First-principles data

Formula, Symmetry, System, Theory, Remark, Result
Ti3B4C, P63/mmc, -, DFT-r2SCAN, -, bulk modulus 257 GPa
P2S16, "Cm, no. 8", -, r2SCAN+D4, -, cell volume per atom 29.0 Å³ per atom
MgTi2Ag2, "I4/mmm, no. 139", -, DFT-r2SCAN, -, cell volume per atom 17.4 Å³ per atom
CaVF6, "Fm-3m, no. 225", -, r2SCAN+U, -, enthalpy of formation -3.49 eV per atom
BaAl2O(BO3)2, "R32, no. 155", -, AFQMC on cohesion (against r2SCAN), -, cohesive energy correction ΔE_coh from AFQMC -0.07 eV per atom
ScBC2, Amm2, -, DFT-r2SCAN, -, cell volume per atom 9.0 Å³ per atom
Fe4Ni2B3, I4/mcm, -, DFT-r2SCAN, -, calculated bandgap energy 0.00 eV
Na3Fe2O2S2, "C2/c, no. 15", -, DFT-r2SCAN, -, enthalpy of formation -1.38 eV per atom
CsFe2P5O16, "Pc, no. 7", -, r2SCAN+U, -, density 3.20 g/cm3; ΔE vs. competing phases -11 meV/atom
RbTlTe2, "I4/mcm, no. 140", -, r2SCAN+rVV10, -, enthalpy of formation -0.67 eV per atom
GdBiThO2, "Cmcm, no. 63", -, DFT-r2SCAN, -, largest atom-resolved magnetic moment 6.87 Bohr magnetons; magnetization 0.00 T; energy of the lowest non-ferromagnetic order relative to the ferromagnetic state -2 meV per magnetic atom
Mn3Pt2, "I4/mmm, no. 139", -, DFT-PBE, -, largest atom-resolved magnetic moment 3.61 Bohr magnetons; magnetization 0.00 T; modulus of the electron spin polarization P(EF) 0.0 %; energy of the lowest non-ferromagnetic order relative to the ferromagnetic state -279 meV per magnetic atom
ThNbN2, "Pnma, no. 62", -, DFT-r2SCAN, -, enthalpy of formation -1.59 eV per atom
CsB3S5, "P-421m, no. 113", -, DFT-PBE, -, density 2.55 g/cm3; ΔE vs. competing phases 8 meV/atom; cohesive energy Ec 4.50 eV per atom
SrNiRuAs2, "P4/nmm, no. 129", -, DFT-r2SCAN, -, density 6.90 g/cm3; cohesive energy Ec 4.44 eV per atom; Fermi-level density of states 0.601 per eV per atom
Ag3Pd3O8, R-3m, -, DFT-r2SCAN, -, cell volume per atom 13.7 Å³ per atom
RbTl2TaS4, "I-42m, no. 121", -, DFT-r2SCAN, -, density 5.52 g/cm3; ΔE vs. competing phases 9 meV/atom; cohesive energy Ec 4.12 eV per atom
Ti2SBr4, Cm, -, r2SCAN+rVV10, -, density 4.24 g/cm3; ΔE vs. competing phases 44 meV/atom; cohesive energy Ec 4.15 eV per atom
Ca3GeO, Pnma, -, DFT-r2SCAN, -, net spin moment 0.00 μ_B/atom
Na2NiTiO4, "P2/c, no. 13", element: Na, DFT-r2SCAN, -, calculated band gap after complete Na removal 1.51 eV
SrCuP, "P63/mmc, no. 194", -, DFT-r2SCAN, -, cell volume per atom 20.7 Å³ per atom
RbAgSe, "P4/nmm, no. 129", -, DFT-HSE06, -, calculated lowest direct bandgap 1.46 eV
BiB2O4Br, "P-1, no. 2", -, DFT-HSE06, -, calculated bandgap energy 4.05 eV
MnVN2, "C2/m, no. 12", -, DFT-r2SCAN, -, net spin moment 0.00 μ_B/atom
Hf3Ni2Sn3, "Amm2, no. 38", -, DFT-PBE, -, net spin moment 0.00 μ_B/atom
SrBiO2Br, "Cmcm, no. 63", -, DFT-HSE06, -, calculated bandgap energy 4.24 eV
Sr2Co3O8, "P-1, no. 2", -, r2SCAN+U, the magnetic order is undecided, net spin moment 0.00 μ_B/atom
PH3Cl2, "R-3m, no. 166", -, r2SCAN+D4, -, net spin moment 0.00 μ_B/atom
Pb2BiSbO6, R3, -, DFT-HSE06, -, calculated lowest direct bandgap 3.54 eV
MgTa2O4, "Pmma, no. 51", no spin, DFT-r2SCAN, -, enthalpy of formation -2.71 eV per atom
LiThRhPb, "F-43m, no. 216", -, DFT-r2SCAN, -, cell volume per atom 20.5 Å³ per atom
O1-cobalt dioxide, -, "double counting: following, kelvin: 600", "PBEsol+DMFT at 600 K, paramagnetic", -, "Eg (DMFT, paramagnetic) 0.0 eV; DMFT mass enhancement 1.9; Sommerfeld coefficient γ per formula unit from DMFT 19.0 mJ/(mol K²); largest long-lived local moment along one axis in paramagnetic DMFT 0.6 Bohr magnetons; maximum root-mean-square z component of the instantaneous local moment in DMFT 1.56 Bohr magnetons"